Simulation summary

GFN1-xTB (tight binding) run on SiGeC2 (P-4m2) finished: enthalpy of mixing ΔH_mix from the F4̄3m end members SiC and GeC = -76.60 meV per atom